First-principles data

Al3Cu2 (space group No. 164) | BLYP (remark: doubtful: it includes the strain energy of another functional's geometry) | ΔHf: -0.15 eV per atom
PdPt2Co3O6 (space group No. 12), at 8 GPa | r2SCAN | distance from cobalt to the furthest atom in its first coordination sphere: 1.882 angstrom | volume change: -2.995 %
W2MoCrN4 (space group No. 156) | SevenNet-0 (machine-learned potential) | elastic stiffness coefficient c11: 427.4 GPa | elastic stiffness coefficient c12: 296.1 GPa | elastic stiffness coefficient c13: 238.8 GPa | elastic stiffness coefficient c33: 735.7 GPa | elastic stiffness coefficient c44: -22.84 GPa
PdAuSn8 (space group C222), +3% biaxial strain in the (100) plane | r2SCAN | cell volume per atom: 25.5 Å3/atom